Computed values

vdW-DF3-opt1 run on orthorhombic ordered GeS0.2Te0.8 (space group No. 44) (remark: doubtful: it includes the strain energy of another functional's geometry) finished: E_form = -0.09 eV/atom
SCAN run on monoclinic ordered K0.4Na0.6Br (space group No. 12) (remark: doubtful: it includes the strain energy of another functional's geometry) finished: E_form = -1.94 eV/atom
SevenNet-0 (machine-learned potential) run on In4GaP4Bi (space group R3m) finished: E_form = -0.16 eV/atom
r²SCAN run on monoclinic AgCrTe2 (space group No. 8) (remark: not the ground state) finished: E_form = -0.29 eV/atom